Computed values

| Crystal | Case | Functional | Remark | Zero-point energy EZP [eV] |
|---|---|---|---|---|
| gaseous Ta(NtBu)(NH2)3⁻ | doublet, anion of: triamido(tert-butylimido)tantalum | ωB97X-D3(BJ) | the ion is at best metastable | 5.420 |